- rutile TiO₂ with 1 Ti replaced by Y and 1 interstitial hydrogen in a supercell of 8 formula units, stress-free P1 structure, lowest-energy arrangement identified: r2SCAN+rVV10 (remark: not checked against measurements) share of O in the valence band edge 0.98, share of Ti in the conduction band edge 0.95, share of O in the conduction band edge 0.05
- rutile-structured TiO₂ with Ti-site Sn substitution (1 in 8 f.u.), (101) film coherently strained to MoO₂, space group P1: r2SCAN+rVV10 (remark: not checked against measurements; for one orientation of the dopants) share of O in the valence band edge 0.97, share of Ti in the conduction band edge 0.94, share of O in the conduction band edge 0.05
- anatase TiO2 with 1 S for O in 8 formula units, stress-free, space group P1: r2SCAN+rVV10 (remark: not checked against measurements; functionals give different space groups) share of O in the valence band edge 0.43, share of S in the valence band edge 0.38, share of Ti in the valence band edge 0.19, share of Ti in the conduction band edge 0.97
- rutile TiO2, (101) film at -0.5% biaxial strain, space group P21/c: r2SCAN+rVV10 (remark: not checked against measurements) share of O in the valence band edge 0.97, share of Ti in the conduction band edge 0.97
- TiO₂ in the rutile structure with Al on 2 of the Ti sites and 1 O site left vacant in 8 formula units, lowest-energy configuration found, (100) film under +2% biaxial strain, space group P1: r2SCAN+rVV10 (remark: not checked against measurements) share of O in the valence band edge 0.98, share of Ti in the conduction band edge 0.90, share of O in the conduction band edge 0.09
- perovskite cell of 4 SrTiO₃ units with 3 of its strontium atoms replaced by barium, lowest arrangement found, (001) film clamped to the lattice of SrRuO3, space group P4mm: r2SCAN+rVV10 (remark: not checked against measurements; for one orientation of the dopants) share of O in the valence band edge 0.99, share of Ti in the conduction band edge 0.96
- TiO₂ in the rutile structure with Y on 2 of the Ti sites and 1 O site left vacant in 8 formula units, Imm2 configuration, lowest in energy of those found, (110) film with biaxial strain η = 0%: r2SCAN+rVV10 (remark: not checked against measurements; for one orientation of the dopants) share of O in the valence band edge 0.99, share of Ti in the conduction band edge 0.93, share of O in the conduction band edge 0.06
- rutile TiO2 with 1 Gd for Ti and 1 F for O in 8 formula units, lowest arrangement found, stress-free, space group P1: r2SCAN+rVV10 (remark: not checked against measurements; 4f levels left out) share of O in the valence band edge 0.97, share of Ti in the conduction band edge 0.95
- rutile-phase TiO₂ containing 1 Al and 1 Ta in place of Ti atoms per 8 formula units, film orientation: (101), in-plane lattice: clamped to SnO₂, space group: P1, configuration: lowest in energy found: r2SCAN+rVV10 (remark: not checked against measurements; for one orientation of the dopants) share of O in the valence band edge 0.96, share of Ti in the conduction band edge 0.91, share of Ta in the conduction band edge 0.05
- TiO₂/ZrO₂ superlattice (anatase structure, (100) orientation), period: 2 + 1 cation planes, stress: zero, space group: C2/m: r2SCAN+rVV10 (remark: not checked against measurements) share of O in the valence band edge 0.98, share of Ti in the conduction band edge 0.93
- SrTiO₃ crystallized in a perovskite lattice, (001) film at +3% biaxial strain, space group Ima2: r2SCAN+rVV10 (remark: not checked against measurements) share of O in the valence band edge 0.97, share of Ti in the conduction band edge 0.91, share of O in the conduction band edge 0.06
- rock-salt phase of MgO, (001) film at 0% biaxial strain, space group Fm-3m: r2SCAN+rVV10 (remark: not checked against measurements) share of O in the valence band edge 0.98, share of O in the conduction band edge 0.51, share of Mg in the conduction band edge 0.49
- rutile-phase TiO₂ containing 4 Al and 4 Sb in place of Ti atoms per 8 formula units, stress-free P-421m cell, most stable atomic arrangement found: r2SCAN+rVV10 (remark: not checked against measurements) share of O in the valence band edge 0.99, share of O in the conduction band edge 0.50, share of Sb in the conduction band edge 0.43, share of Al in the conduction band edge 0.07
- perovskite cell of 8 BaTiO₃ units with 3 of its titanium atoms replaced by zirconium, SQS, no configurational averaging, zero stress, space group: Cm: r2SCAN+rVV10 (remark: not checked against measurements) share of O in the valence band edge 0.99, share of Ti in the conduction band edge 0.79, share of Zr in the conduction band edge 0.11, share of O in the conduction band edge 0.08
- (La, Al) co-substituted perovskite SrTiO₃ (2 La on Sr sites and 2 Al on Ti sites per 8 formula units), one quasi-random cell, stress-free, space group Amm2: r2SCAN+rVV10 (remark: not checked against measurements) share of O in the valence band edge 0.96, share of Ti in the conduction band edge 0.95
- Ca-substituted Ruddlesden-Popper Sr₃Ti₂O₇ (1 Ca on Sr sites per 2 f.u.), SG P1, stress = 0: r2SCAN+rVV10 (remark: not checked against measurements) share of O in the valence band edge 0.97, share of Ti in the conduction band edge 0.94